DFT results

With rev-vdW-DF2//r²SCAN+rVV10, we obtain for the etch step (*O)3SiF + HF(g) + HF(g) → (*O)2SiF2 + *OH + HF(g) (HF breaking the Si-O back bond, with a second HF as the proton's relay) on amorphous SiO2 with 1.4 free OH per nm² (at the Si that starts bonded to F at 1.58, O at 1.62, O at 1.64 and O at 1.66 Å, whose 1.66 Å bond breaks, 1.45 nm² cell) (remark: not checked against measurements; a lower adsorbed state, with the proton already passed, may exist; one patch of a glass that a learned potential made; one site of one small amorphous model; the surface is metastable, as it has a lower form) an E(slab with both reactants co-adsorbed) − E(slab) − ΣE(isolated molecules) of -1.17 eV.